HfTi4C2N3 in R3m, rhombohedral, Sn at the Ti position (Sn_Ti) (site 3 of 4), 1 in 16 | DFT-PBEsol | ΔE_sub: 6.27 eV
Ti3AlC in Pm-3m, Ga substituting for Ti, 1 in 24 | DFT-HSE06 | ΔE_sub: 2.03 eV